Simulation summary

[PET-MAD-S 1.6 (machine-learned potential)] lead cadmium tin selenide Pb4CdSnSe6 (No. 164): bulk modulus = 50 GPa
[MACE-MPA-0 (machine-learned potential)] NbRu2Ni (P4/mmm): bulk modulus = 257 GPa
[HSE06 hybrid DFT] LiSeSbS (No. 6): bulk modulus = 25 GPa
[GGA-PBEsol] In2TeS (No. 31): bulk modulus = 29 GPa
[GGA-PBEsol] hafnium zirconium tantalum germanide HfZrTa2Ge2 (No. 107): bulk modulus = 165 GPa
[rVV10] Nb2S3O (No. 6): bulk modulus = 51 GPa
[HSE06 hybrid DFT] calcium nickel aluminum silicide CaNiAlSi2 (No. 119): bulk modulus = 101 GPa
[GGA-PBEsol] TaNbW2BC (No. 1): bulk modulus = 273 GPa
[rVV10] Hf3Se5Te (P3m1): bulk modulus = 34 GPa
[GGA-PBEsol] In3Al3P5As (No. 156): bulk modulus = 73 GPa
[PET-OMAD-S (machine-learned potential)] ScOF (Pnma): bulk modulus = 138 GPa
[PET-OMAD-S (machine-learned potential)] Hg3ZnSe3Te (No. 160): bulk modulus = 49 GPa